Calculated properties

Formula & Case & Method & Remark & Log10 of the uptake rate on TiN(100) over that on Al2O3 (150 °C) & Log10 of the uptake rate on TiN(100) over that on Al2O3 (250 °C) & Log10 of the uptake rate on TiN(100) over that on Al2O3 (350 °C) \\
\hline
TiN(100) (bare) versus OH-terminated a-Al$_{2}$O$_{3}$ at 7.2 per nm² & initial uptake of TiCl4 with no inhibitor, precursor partial pressure 10 Pa & transition-state theory on r2SCAN+rVV10 (no better than guessing on published processes) & this method missed its lab check on sticking probabilities; first steps on ideal surfaces, not a film's selectivity; one patch of a glass that a learned potential made; the slab has a lower form; this approach missed its lab check on selectivity; uptake on TiN(100) may be too high & 0.0 & 0.0 & 0.0 \\